| crystal | symmetry | case | method | remark | result |
|---|---|---|---|---|---|
| monoclinic ZrO2 | P21/c | vacancy of O next to a vacancy of Zr, charge -2, on the O site with 3 Zr at 2.05 to 2.16 Å | r2SCAN | such values missed their lab check, which had only other elements | ΔE_B(Zr 3d) w.r.t. perfect bulk (initial-state approx., 1 atom, 2.7 Å from defect center) -0.47 eV; ΔE_B(Zr 3d) w.r.t. perfect bulk (initial-state approx., 1 atom, 3.2 Å from defect center) -0.07 eV; Zr 3d ΔBE (initial state, defective minus perfect crystal, 2-atom average at 3.8 Å from the defect center) -0.70 eV; ΔE_B(Zr 3d) w.r.t. perfect bulk (initial-state approx., 1 atom, 4.3 Å from defect center) -0.55 eV |
| HfZrO4 | Pc | Au on Hf's site, polar orthorhombic phase, Hf and Zr in alternate (001) planes, charge +1 | r2SCAN | such values missed their lab check, which had only other elements | ΔE_B(Zr 3d) w.r.t. perfect bulk (initial-state approx., 1 atom, 3.2 Å from defect center) 0.26 eV; ΔE_B(Zr 3d) w.r.t. perfect bulk (initial-state approx., 1 atom, 3.4 Å from defect center) 0.17 eV; ΔE_B(Zr 3d) w.r.t. perfect bulk (initial-state approx., 1 atom, 3.5 Å from defect center) 0.19 eV; ΔE_B(Hf 4f) w.r.t. perfect bulk (initial-state approx., 1 atom, 3.5 Å from defect center) 0.22 eV; ΔE_B(Hf 4f) w.r.t. perfect bulk (initial-state approx., 1 atom, 3.6 Å from defect center) 0.17 eV; ΔE_B(Zr 3d) w.r.t. perfect bulk (initial-state approx., 1 atom, 3.7 Å from defect center) 0.16 eV |